Calculated properties

We ran r²SCAN on Zr₄ZnGa [I422] and found that its lattice parameter a is 6.911 Å, its c-axis lattice parameter is 5.058 Å, its D_calc is 6.873 g cm⁻³ and its mean nearest-neighbor separation is 2.784 Å.

We ran r²SCAN on D019 MoIr₃ and found that its lattice parameter a is 5.503 Å, its c-axis lattice parameter is 4.387 Å, its D_calc is 19.41 g cm⁻³, its mean nearest-neighbor separation is 2.707 Å, its smallest first-neighbour distance of iridium is 2.707 Å and its distance from Ir to its farthest first-shell neighbor is 2.757 Å. When it is measured, a = 5.487, c = 4.385 Å (MgCd3 type).

We ran r²SCAN on ordered Cs₀.₅Rb₀.₅CaSb [P4mm] and found that its lattice parameter a is 5.423 Å, its c-axis lattice parameter is 8.667 Å, its D_calc is 3.531 g cm⁻³, its mean nearest-neighbor separation is 3.401 Å and its average distance from Rb to its 14 nearest neighbors is 4.266 Å.

When La₂PtAl₃ [R-3m] (at 2 GPa) is calculated with r²SCAN, the lattice parameter a is 5.633 Å, the c-axis lattice parameter is 13.56 Å, the D_calc is 7.404 g cm⁻³, the mean nearest-neighbor separation is 2.946 Å, the smallest first-neighbour distance of lanthanum is 3.270 Å and the distance from La to its farthest first-shell neighbor is 3.451 Å.

We ran PBEsol on Fr2Na3I5 [C2/m] and found that its lattice parameter a is 17.25 Å, its b-axis lattice constant is 4.950 Å, its c-axis lattice parameter is 12.27 Å, its D_calc is 4.443 g cm⁻³, its mean nearest-neighbor separation is 3.277 Å and its interaxial angle β in the conventional cell is 124.9 degrees.

When CsBrF₆ [R-3m] ((11-20) biaxial strain, ε = +1.5%) is calculated with HSE06, the lattice parameter a is 5.953 Å, the c-axis lattice parameter is 16.39 Å, the D_calc is 3.281 g cm⁻³, the mean nearest-neighbor separation is 2.047 Å, the smallest first-neighbour distance of cesium is 3.352 Å and the distance from Cs to its farthest first-shell neighbor is 3.423 Å.

When Ta₄V₃ [P6/mmm] is calculated with r²SCAN, the lattice parameter a is 4.970 Å, the c-axis lattice parameter is 5.291 Å, the D_calc is 12.86 g cm⁻³, the mean nearest-neighbor separation is 2.619 Å and the average distance from V to its 4 nearest neighbors is 2.485 Å.

When PtTeBr2 [P21/m] is calculated with r2SCAN+rVV10, the lattice parameter a is 7.657 Å, the b-axis lattice constant is 3.787 Å, the c-axis lattice parameter is 8.493 Å, the D_calc is 6.998 g cm⁻³, the mean nearest-neighbor separation is 2.591 Å and the interaxial angle β in the conventional cell is 111.6 degrees.

When MoP [P-6m2] is calculated with r²SCAN, the lattice parameter a is 3.238 Å, the c-axis lattice parameter is 3.180 Å, the D_calc is 7.300 g cm⁻³ and the mean nearest-neighbor separation is 2.454 Å. Experiment gives it a = 3.23, c = 3.207 Å (WC type, hexagonal) and a density of 7.34 g/cm³ (hexagonal, 298 K).

We ran r²SCAN on TaCo3 [Fmmm] and found that its lattice parameter a is 5.101 Å, its b-axis lattice constant is 5.101 Å, its c-axis lattice parameter is 7.444 Å, its D_calc is 12.27 g cm⁻³, its mean nearest-neighbor separation is 2.550 Å and its average distance from Co to its 12 nearest neighbors is 2.578 Å. Experimentally, TaCo3 (α, Cu3Au type, Pm-3m) has a density of 12.25 g/cm³ (X-ray density, metastable phase, X-ray diffraction).

When TaCr₂ [I4₁/amd] is calculated with r²SCAN, the lattice parameter a is 4.871 Å, the c-axis lattice parameter is 6.902 Å, the D_calc is 11.56 g cm⁻³, the mean nearest-neighbor separation is 2.576 Å and the average distance from Ta to its 16 nearest neighbors is 2.890 Å. Experiment gives TaCr2 (C14, P63/mmc) a density of 11.2 g/cm³.

When BaAu₂Ga₂ [I4/mmm] (+2.25% [001] uniaxial strain) is calculated with r²SCAN, the lattice parameter a is 4.542 Å, the c-axis lattice parameter is 11.32 Å, the D_calc is 9.535 g cm⁻³, the mean nearest-neighbor separation is 2.814 Å, the smallest first-neighbour distance of gallium is 2.631 Å and the distance from Ga to its farthest first-shell neighbor is 2.631 Å.

We ran r2SCAN+rVV10 on MnNiTe4 [P2/m] and found that its lattice parameter a is 5.580 Å, its b-axis lattice constant is 3.888 Å, its c-axis lattice parameter is 6.768 Å, its D_calc is 7.058 g cm⁻³, its mean nearest-neighbor separation is 2.617 Å and its average distance from Mn to its 6 nearest neighbors is 2.705 Å.

We ran r²SCAN on Sc₃Pt₂Al [Immm] and found that its lattice parameter a is 3.586 Å, its b-axis lattice constant is 4.368 Å, its c-axis lattice parameter is 14.49 Å, its D_calc is 8.080 g cm⁻³, its mean nearest-neighbor separation is 2.708 Å and its average distance from Al to its 12 nearest neighbors is 2.966 Å.

We ran r²SCAN on La3Cd2 [I4/mmm] and found that its lattice parameter a is 3.926 Å, its c-axis lattice parameter is 20.25 Å, its D_calc is 6.826 g cm⁻³, its mean nearest-neighbor separation is 3.361 Å and its average distance from Cd to its 8 nearest neighbors is 3.392 Å.

When AuAsO₂ [P2₁/m] ((001) biaxial strain, ε = +1.6%) is calculated with PBEsol, the lattice parameter a is 6.216 Å, the b-axis lattice constant is 3.110 Å, the c-axis lattice parameter is 6.604 Å, the D_calc is 8.610 g cm⁻³, the mean nearest-neighbor separation is 1.922 Å and the smallest first-neighbour distance of gold is 2.042 Å.

When CsAuMgTe₂ [Cmme] ((010) biaxial strain, ε = +1.5%) is calculated with HSE06, the lattice parameter a is 7.100 Å, the b-axis lattice constant is 15.27 Å, the c-axis lattice parameter is 6.945 Å, the D_calc is 5.375 g cm⁻³, the mean nearest-neighbor separation is 2.930 Å and the smallest first-neighbour distance of tellurium is 2.597 Å.

When Rb₃RhH₆ [Fm-3m] is calculated with r²SCAN, the lattice parameter a is 8.695 Å, the D_calc is 3.692 g cm⁻³ and the mean nearest-neighbor separation is 2.057 Å.

We ran HSE06 on AgBiOSe [P4/nmm] ((110) biaxial strain, ε = -3%) and found that its lattice parameter a is 3.978 Å, its c-axis lattice parameter is 9.227 Å, its D_calc is 9.379 g cm⁻³, its mean nearest-neighbor separation is 2.531 Å, its smallest first-neighbour distance of bismuth is 2.326 Å and its distance from Bi to its farthest first-shell neighbor is 2.326 Å.

When KLiS [P4/nmm] is calculated with PBEsol, the lattice parameter a is 4.272 Å, the c-axis lattice parameter is 6.911 Å, the D_calc is 2.057 g cm⁻³, the mean nearest-neighbor separation is 2.727 Å and the average distance from S to its 4 nearest neighbors is 2.502 Å. Measurements on it find a = 4.318, c = 6.962 Å (anti-PbFCl).

We ran r²SCAN on PdIn [R-3m] (remark: doubtful: the k-mesh, or the interpolation on it, may be too coarse) and found that its lattice parameter a is 4.611 Å and its c-axis lattice parameter is 5.685 Å.

We ran r²SCAN on NaAsTe₂ [R3m] and found that its lattice parameter a is 4.181 Å, its c-axis lattice parameter is 23.01 Å, its D_calc is 5.049 g cm⁻³ and its mean nearest-neighbor separation is 3.000 Å.

We ran HSE06 on Fr2MoAgI6 [Fm-3m] and found that its lattice parameter a is 11.80 Å, its D_calc is 5.703 g cm⁻³ and its mean nearest-neighbor separation is 3.120 Å.

We ran r²SCAN on Zr₄HfGa [P4/mmm] and found that its lattice parameter a is 3.171 Å, its c-axis lattice parameter is 12.98 Å, its D_calc is 7.802 g cm⁻³, its mean nearest-neighbor separation is 3.055 Å and its average distance from Hf to its 12 nearest neighbors is 3.169 Å.

We ran r²SCAN on TiW₂CN₂ [P3m1] and found that its lattice parameter a is 2.885 Å, its c-axis lattice parameter is 8.460 Å, its D_calc is 12.40 g cm⁻³ and its mean nearest-neighbor separation is 2.150 Å.

We ran r²SCAN on Ta₆C₅ [C2/m] ((001) biaxial strain, ε = -2%) and found that its lattice parameter a is 5.336 Å, its b-axis lattice constant is 9.254 Å, its c-axis lattice parameter is 5.502 Å, its D_calc is 14.82 g cm⁻³, its mean nearest-neighbor separation is 2.146 Å and its smallest first-neighbour distance of carbon is 2.128 Å.

When SrSnZnSb₂ [Cmc2₁] is calculated with PBEsol (remark: doubtful: the k-mesh, or the interpolation on it, may be too coarse), the lattice parameter a is 4.846 Å, the b-axis lattice constant is 16.61 Å and the c-axis lattice parameter is 6.977 Å.

We ran r²SCAN on BeTe [F-43m] and found that its lattice parameter a is 5.663 Å, its D_calc is 4.997 g cm⁻³, its mean nearest-neighbor separation is 2.452 Å, its smallest first-neighbour distance of tellurium is 2.452 Å and its distance from Te to its farthest first-shell neighbor is 2.452 Å. In experiments on BeTe (F-43m), a = 5.59 Å (zincblende) and the density is 5.09 g/cm³.

We ran r²SCAN on Sr2CuO2F [R-3m] and found that its lattice parameter a is 3.944 Å, its c-axis lattice parameter is 24.42 Å, its D_calc is 4.388 g cm⁻³ and its mean nearest-neighbor separation is 2.153 Å.

When yavapaiite-type BaHfP₂O₈ is calculated with r²SCAN, the lattice parameter a is 8.547 Å, the b-axis lattice constant is 5.313 Å, the c-axis lattice parameter is 7.890 Å, the D_calc is 4.697 g cm⁻³, the mean nearest-neighbor separation is 1.680 Å and the interaxial angle β in the conventional cell is 93.44 degrees.

We ran r²SCAN on LaY₂LuO₆ [P3m1] ((0001) biaxial strain, ε = -1%) and found that its lattice parameter a is 3.673 Å, its c-axis lattice parameter is 11.91 Å, its D_calc is 7.012 g cm⁻³, its mean nearest-neighbor separation is 2.285 Å, its smallest first-neighbour distance of oxygen is 2.195 Å and its distance from O to its farthest first-shell neighbor is 3.201 Å.

We ran r²SCAN on Pb₂CdSn₂S₅ [R-3m] ((0001) biaxial strain, ε = +0.75%) and found that its lattice parameter a is 4.144 Å, its c-axis lattice parameter is 49.78 Å, its D_calc is 6.220 g cm⁻³, its mean nearest-neighbor separation is 2.892 Å, its smallest first-neighbour distance of tin is 2.906 Å and its distance from Sn to its farthest first-shell neighbor is 2.919 Å.